Calculated properties

[r²SCAN+rVV10] BaS3(100) [P-42_1m] covered by Ag(100) [Fm-3m]: d_min (film–substrate) = 2.47 Å, interface dipole = -0.0953 eV
[r²SCAN+rVV10] CdCN2(01-12) [R-3m] covered by La2Si2O7(001) [P2_1/c]: interface separation energy = 0.811 J/m2, d_min (film–substrate) = 2.18 Å, interface dipole = 0.296 eV
[r²SCAN+rVV10] HfO2(101) [P4_2/nmc] covered by Al(111) [Fm-3m], fit 2: d_min (film–substrate) = 1.82 Å, interface dipole = 0.936 eV
[r²SCAN+rVV10] BaO2(110) [I4/mmm] covered by ZnTe(110) [F-43m], fit 2: interface separation energy = 0.236 J/m2, d_min (film–substrate) = 3.56 Å, interface dipole = 0.466 eV